First-principles data

compound & system & theory & remark & result \\
\hline
amorphous InGaZnO_x (In/Ga/Zn molar ratio 10/1/1) & O atom (bonded to 4 In at 2.10 to 2.43 Å), quenched sample no. 3, free of defects & r2SCAN with semicore states & such values missed their lab check; a learned potential made the glass; the sign means little, as η is near 1 & NQCC C_Q for ¹⁷O -2.62 MHz \\
amorphous InGaZnO_x (In/Ga/Zn molar ratio 5/1/6) & O atom (bonded to 2 In, 1 Ga and 1 Zn at 1.89 to 2.33 Å), quenched sample no. 3, free of defects & LAK on r2SCAN geometries & such values missed their lab check; a learned potential made the glass & NQCC C_Q for ¹⁷O 2.39 MHz \\
InGaZnO$_4$ (amorphous, low density, 4.75 g/cm³) & O atom (bonded to 2 In and 1 Ga at 1.81 to 2.20 Å), quenched sample no. 2, free of defects & r²SCAN & such values missed their lab check; a learned potential made the glass & NQCC C_Q for ¹⁷O 4.41 MHz; electric-field-gradient (EFG) asymmetry η 0.79 \\
amorphous InGaZnO_x (In/Ga/Zn molar ratio 5/1/3) & O atom (bonded to 1 In and 3 Zn; 2.95 Å from the defect) at interstitial H (charge -1; as H on metal; nearest metals Zn at 1.6 Å, Zn at 1.7 Å, Zn at 2.9 Å, In at 2.9 Å and Ga at 3.0 Å) & HSE06 on r2SCAN geometries & such values missed their lab check; a learned potential made the glass; usually not the lowest form at this charge; the sign means little, as η is near 1 & NQCC C_Q for ¹⁷O -2.04 MHz \\
amorphous In-Ga-Zn oxide (In:Ga:Zn = 3:1:1) & O atom (neighbours Ga at 1.89 Å (which has 4 O), Zn at 1.97 Å (3 O), Zn at 2.09 Å (5 O), In at 2.16 Å (5 O); 2.58 Å from the defect) at an O vacancy (charge +2; the missing O was bonded to 2 In and 2 Zn; nearest metals In at 2.2 Å, In at 2.3 Å, Zn at 2.4 Å, Zn at 2.8 Å and Zn at 3.0 Å) & LAK on r2SCAN geometries & such values missed their lab check; a learned potential made the glass & NQCC C_Q for ¹⁷O 2.41 MHz; electric-field-gradient (EFG) asymmetry η 0.27 \\
a-In-Ga-O (cation ratio In:Ga = 1:5) & O atom (bonded to 2 In and 1 Ga; 3.49 Å from the defect) at interstitial H (charge -1; as H on metal; nearest metals Ga at 1.5 Å, Ga at 2.8 Å, Ga at 3.1 Å, Ga at 3.3 Å and In at 3.4 Å) & HSE06 on r2SCAN geometries & such values missed their lab check; a learned potential made the glass; usually not the lowest form at this charge & NQCC C_Q for ¹⁷O 3.46 MHz \\
amorphous InGaZnO_x (In/Ga/Zn molar ratio 3/1/2) & O atom (bonded to 1 In and 2 Ga; 3.50 Å from the defect) at an O vacancy (charge 0; the missing O was bonded to 2 In and 1 Ga; nearest metals In at 1.7 Å, In at 1.9 Å, Ga at 2.3 Å, In at 3.3 Å and In at 3.7 Å) & LAK on r2SCAN geometries & such values missed their lab check; a learned potential made the glass; it may ionize in a larger cell & NQCC C_Q for ¹⁷O 4.75 MHz \\
amorphous In-Ga-Zn oxide (In:Ga:Zn = 1:2:1) & O atom (bonded to 2 Ga and 1 Zn; to 1 In, 2 Ga and 1 Zn without the defect; 3.90 Å from the defect) at interstitial H (charge -1; as a hydroxyl; nearest metals Ga at 2.3 Å, In at 2.5 Å, Ga at 2.6 Å, In at 2.8 Å and Ga at 2.9 Å) & LAK on r2SCAN geometries & such values missed their lab check; a learned potential made the glass; it may ionize in a larger cell; metals trap two of the electrons, and in HSE06 such forms are almost never as stable as charge +1; includes a lasting rearrangement of the glass & NQCC C_Q for ¹⁷O -3.35 MHz \\
amorphous InGaZnO_x (In/Ga/Zn molar ratio 3/2/1) & O atom (bonded to 2 Ga at 1.81 to 1.83 Å), quenched sample no. 1, free of defects & r2SCAN with semicore states & such values missed their lab check; a learned potential made the glass & NQCC C_Q for ¹⁷O 4.90 MHz \\
a-Ga-Zn-O (cation ratio Ga:Zn = 1:5) & O atom (bonded to 4 Zn; 2.88 Å from the defect) at interstitial H (charge +1; as a hydroxyl; nearest metals Zn at 2.3 Å, Zn at 2.4 Å, Zn at 2.5 Å, Zn at 2.7 Å and Zn at 2.7 Å) & HSE06 on r2SCAN geometries & such values missed their lab check; a learned potential made the glass; includes a lasting rearrangement of the glass & NQCC C_Q for ¹⁷O 1.83 MHz \\
amorphous In-Zn oxide (In:Zn = 1:1) & O atom (bonded to 3 In and 1 Zn at 1.91 to 2.20 Å), defect-free, quenched sample 3 & HSE06 on r2SCAN geometries & such values missed their lab check; a learned potential made the glass & NQCC C_Q for ¹⁷O -1.50 MHz \\
In$_2$O$_3$ in the amorphous phase & O atom (bonded to 3 In; 3.15 Å from the defect) at interstitial H (charge +1; as a hydroxyl; nearest metals In at 2.4 Å, In at 2.4 Å, In at 2.8 Å, In at 2.9 Å and In at 3.3 Å) & HSE06 on r2SCAN geometries & such values missed their lab check; a learned potential made the glass & NQCC C_Q for ¹⁷O 5.81 MHz \\
amorphous InGaZnO_x (In/Ga/Zn molar ratio 4/2/3) & O atom (bonded to 2 In and 2 Zn at 1.98 to 2.16 Å), quenched sample no. 2, free of defects & r2SCAN with semicore states & such values missed their lab check; a learned potential made the glass & NQCC C_Q for ¹⁷O 2.59 MHz \\
amorphous InGaZnO_x (In/Ga/Zn molar ratio 2/2/1) & O atom (bonded to 3 In and 1 Ga; 3.91 Å from the defect) at interstitial H (charge +1; as a hydroxyl; nearest metals In at 2.3 Å, Ga at 2.6 Å, In at 2.6 Å, In at 2.7 Å and Ga at 2.9 Å) & HSE06 on r2SCAN geometries & such values missed their lab check; a learned potential made the glass & NQCC C_Q for ¹⁷O -1.45 MHz \\
a-In-Zn-O (cation ratio In:Zn = 1:2) & O atom (bonded to 2 In and 2 Zn; 3.04 Å from the defect) at interstitial H (charge -1; as H on metal; nearest metals Zn at 1.7 Å, Zn at 1.8 Å, In at 2.1 Å, Zn at 3.1 Å and Zn at 3.7 Å) & HSE06 on r2SCAN geometries & such values missed their lab check; a learned potential made the glass; usually not the lowest form at this charge & NQCC C_Q for ¹⁷O 3.55 MHz \\
a-In-Ga-O (cation ratio In:Ga = 1:1) & O atom (bonded to 2 In and 1 Ga; to 3 In and 1 Ga without the defect; 3.11 Å from the defect) at an O vacancy (charge +2; the missing O was bonded to 1 In and 3 Ga; nearest metals In at 2.0 Å, Ga at 2.3 Å, Ga at 2.5 Å, Ga at 2.6 Å and Ga at 2.9 Å) & LAK on r2SCAN geometries & such values missed their lab check; a learned potential made the glass & NQCC C_Q for ¹⁷O 4.13 MHz \\